DFT results

When Ga4O5 (Pnma) is calculated with r2SCAN, the volume is 12.0 Å³ per atom.